Computed values

| compound | system | theory | min. d(Ti–Cu), adsorbate Ti to surface Cu [Å] | min. d(N–Cu), adsorbate N to surface Cu [Å] | largest Δd(Ti-N) on adsorption [Å] | largest Δd(C-N) on adsorption [Å] | largest Δd(C-H) on adsorption [Å] |
|---|---|---|---|---|---|---|---|
| Ti(NMe2)4 adsorbed on bare Cu(111) | coverage 0.67 per nm², intact | r2SCAN+rVV10 | 3.09 | 2.12 | 0.108 | 0.025 | -0.011 |